First-principles data

r²SCAN gives an In atom (bonded to 5 O; 2.99 Å from the defect) at interstitial H (charge -1; as a hydroxyl; nearest metals Ga at 2.5 Å, In at 2.7 Å, In at 3.0 Å, In at 3.0 Å and In at 3.3 Å) in amorphous In-Ga-Zn oxide (In:Ga:Zn = 3:1:1) (remark: such values missed their lab check, which had only other elements; a learned potential made the glass; it may ionize in a larger cell; metals trap two of the electrons, and in HSE06 such forms are almost never as stable as charge +1; includes a lasting rearrangement of the glass) a ¹¹⁵In quadrupolar coupling constant C_Q of 192 MHz and a quadrupolar asymmetry parameter η$_{Q}$ of 0.39.